DFT results

Crystal & Space group & Case & Method & Remark & Result \\
\hline
intermetallic Ni$_2$Cu & C2/c & - & HSEsol & doubtful: the cells may be in different spin or electronic states, so their differences needn't come from the stated change & density of electronic states g(E) within roughly 0.2 eV on either side of the Fermi level 0.326 states/eV per atom; degree of spin polarisation around E$_F$ -28.64 %; maximum site-projected spin moment 0.911 μ_B \\
palladium gold tin antimonide PdAu$_2$Sn$_2$Sb$_2$ & C2/m & (110) surface plane, 11.8 Å slab & HSE & - & density of electronic states g(E) within roughly 0.2 eV on either side of the Fermi level 0.295 states/eV per atom \\
tin indium oxide SnInO$_4$ & I$\bar{4}$m2 & point defect Ge$_{\mathrm{Sn}}$, 1 out of 5 & r²SCAN & - & density of electronic states g(E) within roughly 0.4 eV on either side of the Fermi level 0.927 states/eV per atom \\
Mg$_2$Pb$_3$Se$_3$S$_2$ & Imm2 & - & HSE & - & E$_{onset}$ (α = 10 μm⁻¹) 2.372 eV; reflectivity at 589 nm 35.81 %; n at 589 nm 3.971; k (589 nm) 0.190; n at 193 nm 1.492; k (193 nm) 1.763 \\
intermetallic Nb$_2$Ru$_3$In & P4/mmm & - & BEEF-vdW & doubtful: it includes the strain energy of another functional's geometry & ΔH$_f$ -0.23 eV atom⁻¹ \\
KCNS & - & (010) film, thickness ~13 Å, Se replacing the outermost S atoms & HSE06@PBE & - & theoretical E$_g$ (direct) 5.144 eV \\
lutetium tantalum oxide LuTaO$_4$ & C2/m & (001) surface plane, 13.4 Å slab & HSE & - & average nearest-neighbour interatomic distance 1.950 Å; film thickness measured between the outermost atomic centers 13.23 Å; shortest interatomic distance 1.721 Å \\
lanthanum tin oxide LaSnO & P4/nmm & (100) surface plane, 8.1 Å slab & r²SCAN & - & average nearest-neighbour interatomic distance 2.507 Å; film thickness measured between the outermost atomic centers 6.168 Å; shortest interatomic distance 2.257 Å \\
yttrium telluride YTe$_2$ & P4/nmm & (100) surface plane, 11.0 Å slab & r²SCAN+SOC & doubtful & density of electronic states g(E) within roughly 0.2 eV on either side of the Fermi level 0.406 states/eV per atom \\
intermetallic BaPtZn$_3$ (100) surface & I4mm & 8.8 Å slab & r²SCAN & doubtful: the cells may differ in a second way, such as a distortion that only some of them made, so their differences needn't come from the stated change & vacuum work function 2.47 eV \\
CaMnNiP2 & I-4m2 & - & GGA-PBEsol & - & elastic stiffness coefficient c$_{33}$ 86.22 GPa; elastic stiffness coefficient c$_{44}$ 93.23 GPa; Poisson's ratio ν$_H$ in the Hill approximation 0.190; polycrystalline longitudinal sound velocity 6.300 km/s; isotropic aggregate V$_S$ 3.899 km/s; Debye temperature Θ$_D$ from the average sound velocity 530.0 K \\
SbS$_2$ & C2/m & sheet, 1-layer slab & HSE06+D3 & - & theoretical bandgap 2.09 eV \\
intermetallic Ba$_2$In$_6$Sn & P$\bar{3}$m1 & - & r²SCAN+SOC & - & density of electronic states g(E) within roughly 0.2 eV on either side of the Fermi level 0.468 states/eV per atom \\
LaHS$_2$ & P2$_1$/m & - & HSE & - & theoretical largest gap near E$_F$ 3.419 eV; theoretical highest occupied to lowest unoccupied eigenvalue gap 3.419 eV \\
ZrRuRh2 & P4/mmm & - & r²SCAN & - & theoretical bandgap 0.00 eV \\
intermetallic Mn$_5$ZnGa$_2$ & I4/mmm & - & GGA-PBEsol & doubtful & atomic volume 12.3 Å^3/atom \\
ordered CdS$_{0.1}$Se$_{0.5}$Te$_{0.4}$ & P1 & point defect V$_{\mathrm{Se}}^{0}$ (site 5 of 5), 40-atom cell, μ$_i$ = μ$_i$(pure element) & PET-MAD-S 1.6 (machine-learned potential) & - & energy of formation 2.78 eV \\
calcium copper phosphide CaCu$_2$P$_2$ & I4/mmm & point defect V$_{\mathrm{Ca}}^{0}$, 25-atom cell, μ$_i$ = μ$_i$(pure element) & MACE-MPA-0 (machine-learned potential) & - & energy of formation 2.63 eV \\
Sc$_8$GeAs$_5$ & I$\bar{4}$ & point defect P$_{\mathrm{As}}$ (site 1 of 2), 1 out of 10 & r²SCAN & - & substitutional energy -0.19 eV \\
monoclinic LaTaO$_4$ & - & - & HSE & - & theoretical bandgap 4.97 eV \\
kieserite-type H$_2$NiSeO$_5$ & - & point defect V$_{\mathrm{H}}^{0}$, 36-atom cell, μ$_i$ = μ$_i$(pure element) & WC & doubtful: it includes the strain energy of another functional's geometry & energy of formation 2.04 eV \\
silver cadmium thallium sulfide AgCd$_2$TlS$_4$ & I$\bar{4}$2m & - & HSE & - & CBM effective mass 0.14 m_e \\
intermetallic LaRhPdGa$_2$ (100) surface & P4/nmm & 4.3 Å slab & vdW-DF3-opt2 & doubtful: it includes the strain energy of another functional's geometry & surface energy γ 1.30 J/m2 \\
hafnium silicide Hf$_3$Si$_2$ & P4/mbm & point defect Pd$_{\mathrm{Si}}$, with 4.17% palladium & BEEF-vdW & - & density of electronic states g(E) within roughly 0.4 eV on either side of the Fermi level 0.684 states/eV per atom \\